dissociation of adsorbed HCOOH into adsorbed COOH and H on I-precovered Mo(321) (5.4 I atoms per nm²), lateral cell area: 1.11 nm² by harmonic transition-state theory on rev-vdW-DF2 (remark: this method missed its lab check on clean surfaces' barriers; the layer rearranges into a higher form than its reference, and a lower one may exist; any barrier to entering the layer is left out; no saddle, as the path falls straight to the products) → log10(s$_r$) at 300 °C, with s$_r$ the reactive sticking coefficient without blocking by the layer -1.7